## YbTh31 (Pm-3m)
PBEsol results
V/N: 30.3 Å^3/atom

## rock-salt BaO (Fm-3m)
r2SCAN results
theoretical smallest direct gap: 2.38 eV
observed: smallest direct gap = 3.98 eV (NaCl type, single crystal, 2 K, direct gap at X point)

## NbW7 (P4/mmm)
r2SCAN results
formation energy from the elements: -0.04 eV atom⁻¹

## Hf3InN2 (P63/mmc)
r2SCAN results
formation energy from the elements: -1.37 eV atom⁻¹

## GaCo6Fe5 (Immm)
OFR2 results
maximum local magnetic moment: 2.90 Bohr magnetons
magnetization: 2.07 T
unsigned degree of spin polarisation at E_F: 28 %
min(E_non-FM) − E_FM: 116 meV per magnetic atom

## MoUC2 (Pnma), (110) facet
PBEsol results
WF: 3.55 eV

## Pt2ThSi2 (P4/nmm)
r2SCAN results
formation energy from the elements: -1.19 eV atom⁻¹

## NbTa3C4 (Cmmm)
r2SCAN results
mass density: 12.74 g/cm^3
energy relative to competing phases: 9 meV/atom
cohesive energy (E_coh): 8.27 eV atom⁻¹
N(E_F): 0.31 per eV per atom